| Formula | Space group | Functional | Remark | Result |
|---|---|---|---|---|
| Sr2FeN2 | P-1 | r2SCAN meta-GGA | the magnetic order is undecided | maximum magnetic moment on an individual atom 2.62 Bohr magnetons; net magnetization 0.05 T; lowest energy among non-FM spin configurations, referenced to FM -193.8 meV per magnetic atom |
| EuZnGe | P63/mmc | r2SCAN meta-GGA | - | formation enthalpy -0.67 eV/atom |
| GaCr3S6 | I41/amd | r2SCAN meta-GGA | - | calculated electronic band gap 1.25 eV |
| Sc5SbSe4 | Immm | r²SCAN+rVV10 | - | calculated electronic band gap 0.00 eV |
| NaLiCdO2 | P3m1 | r2SCAN meta-GGA | - | elastic shear modulus 38 GPa; tensile modulus 97 GPa |
| ZnBeSi2N4 | I-4 | r2SCAN meta-GGA | - | elastic shear modulus 151 GPa; tensile modulus 370 GPa |
| ScTi2Al5 (101) | I4/mmm | r2SCAN meta-GGA | - | surface energy 1.71 J m⁻² |
| Fe7Al | Fm-3m | r2SCAN meta-GGA | - | maximum magnetic moment on an individual atom 3.01 Bohr magnetons; net magnetization 2.25 T; magnitude of the spin polarization at the Fermi level 64 %; lowest energy among non-FM spin configurations, referenced to FM 105 meV per magnetic atom |